Simulation summary

| Crystal | Case | Method | Remark | Preferred charge state in the p-type limit (Fermi level at the GaAs VBM) [e] | Stable charge q at the GaAs conduction-band edge Fermi level position [e] |
|---|---|---|---|---|---|
| As dangling bond (backed by two Ga) with S in place of the As near the interface of Al2O3 on As-terminated GaAs(001) | depth 0.7 Å in the GaAs, upper As-terminated (001) face against Al₂O₃, interface 1 | HISS | one site in one model; shallow levels aren't counted; the carrier is trapped on other atoms nearby | 1 | 0.00 |